r²SCAN gives CeNiGa [P-62m] a nearest-neighbour Ni–Ga distance of 2.55 angstrom and a nearest-neighbour Ce–Ni distance of 2.85 angstrom.
r²SCAN gives KErSe2O8 [P-3, #147] a nearest-neighbour Se–O distance of 1.61 angstrom, a nearest-neighbour Er–O distance of 2.21 angstrom and a nearest-neighbour K–O distance of 3.09 angstrom.
r²SCAN gives YMgGaSn [Pmmm] a nearest-neighbour Mg–Sn distance of 3.11 angstrom and a nearest-neighbour Y–Ga distance of 3.11 angstrom.
r²SCAN predicts that Y2MnAgC [P4/mmm] has a nearest-neighbour Mn–C distance of 1.96 angstrom, a nearest-neighbour Y–C distance of 2.49 angstrom and a nearest-neighbour Y–Ag distance of 3.17 angstrom.